A Cl atom (bonded to Si of the surface; one of 2 alike) of reacted Si2Cl6 (split into Cl4Si2 (on N and Si) and 2 × Cl (on Si)) on bare β-Si3N4(0001) (coverage 0.67 per nm²) was studied in r2SCAN ΔSCF on r2SCAN+rVV10 geometries (remark: not checked against measurements; the surface is metastable, as it has a lower form; other products may be lower), where its Cl 2p3/2 XPS chemical shift referenced to the Cl atom bonded to Si in the free Si2Cl6 molecule equals -1.63 eV, its Cl 2p3/2 CLS in the initial-state approximation, relative to Cl bonded to Si in isolated Si2Cl6 molecules equals -0.64 eV and its final-state relaxation contribution to the Cl 2p3/2 chemical shift from chlorine bonded to silicon in the free Si2Cl6 molecule equals -0.99 eV.

an extra Cl atom in amorphous Ir45Ta55 (mean over cells, at the most stable site) was studied in r2SCAN (remark: a most stable site has a host atom moved to another place, and a lower one may have been missed; a learned potential made the glass), where its shortest Cl–host distance equals 2.43 angstrom and its number of nearest neighbours of Cl equals 5.3.

the gas-phase dissociative electron attachment e⁻ + SbCl2(NEtMe) → SbCl(NEtMe) + Cl⁻ was studied in CCSD(T)//ωB97X-D3(BJ) (remark: not checked against measurements), where its thermochemical onset at 0 K equals -0.02 eV.

An O atom (neighbours In at 2.05 Å (which has 5 O), In at 2.06 Å (5 O), In at 2.16 Å (6 O); 2.6 Å from the defect) at an O vacancy (charge +2; the missing O was bonded to 4 In; nearest metals In at 2.3 Å, In at 2.4 Å, In at 2.5 Å, In at 2.8 Å and In at 3.0 Å) in amorphous In-Ga mixed oxide with a molar In-to-Ga ratio of 2:1 was studied in HSE06 on r2SCAN geometries (remark: such values missed their lab check; a learned potential made the glass), where its C_Q(¹⁷O) equals 4.54 MHz and its η (EFG) equals 0.67.

Gallium diffusion via vacancies in OsAl (Pm-3m, #221) (at an Al lattice site with a paired Al vacancy, rich limits bounded by the pure elements or by spontaneously forming vacancies, no competing compounds included) was studied in r2SCAN (remark: this method missed its lab check; an upper bound; diffusion in real samples may be far faster), where its Q with thermal equilibrium vacancies (Os-rich limit) equals 6.07 eV and its Q with thermal equilibrium vacancies (Al-rich limit) equals 6.96 eV.

polar orthorhombic (Pca21) ZrO2 with Sc on 3.12% of the cation sites and H on 1.56% of the anion sites (stress-free, one quasi-random Zr31ScO63H cell, uniform polarization reversal through the tetragonal structure) was studied in HSE06 on r2SCAN+rVV10 geometries, where its theoretical bandgap (at the transition state) equals 5.57 eV.

Within r2SCAN, an O atom (bonded to 2 Ga; 3.60 Å from the defect) at an O vacancy (charge 0; the missing O was bonded to 1 In and 2 Ga; nearest metals In at 1.4 Å, Ga at 1.5 Å, Ga at 2.5 Å, In at 3.4 Å and Ga at 3.6 Å) in amorphous In-Ga mixed oxide with a molar In-to-Ga ratio of 1:5 (remark: such values missed their lab check; a learned potential made the glass; the sign means little, as η is near 1) is found to have a C_Q(¹⁷O) of -4.57 MHz and a η (EFG) of 0.98.

The reaction Si-O + NH3 → Si-NH2 + H-O of one molecule with one Si-O bond in CaMgSi2O6 (amorphous) (at one 1.6 Å bond picked as typical, with the attacked Si bonded to 4 O, and the leaving O to 1 Si, 1 Mg and 1 Ca at angles of 118° and 144° to the bond, in the product) was studied in r2SCAN+rVV10 (remark: a learned potential made the glass; other bonds change too), where its QTAIM charge of the attacked Si center equals 3.19 e, its AIM charge on the departing oxygen atom equals -1.34 e, its atoms-in-molecules (AIM) net charge of the molecule's nitrogen equals -1.76 e and its net Bader charge on the transferring H equals 0.59 e.